At the r²SCAN+rVV10 level, α-MoO3 (Pnma) shows a lowest optic-mode frequency ω_opt,min of 51 cm⁻¹ and a highest zone-centre vibrational frequency including the LO shift of 1061 cm⁻¹.

According to r²SCAN+D4, CuScCl4 (I41/a) has a formation enthalpy of -1.8 eV atom⁻¹.

According to time-dependent LDA, B5 Ru2 W1 (P-6m2) has a main peak position of the TDDFT energy-loss function of 27.0 eV.

According to a learned potential, at 300 K with vibrations, on a structure that the potential relaxed and DFT didn't, As1 Bi2 Lu3 Pd3 (P-62m) has a V(300 K) from an ML potential including phonons of 21.15 Å³ per atom.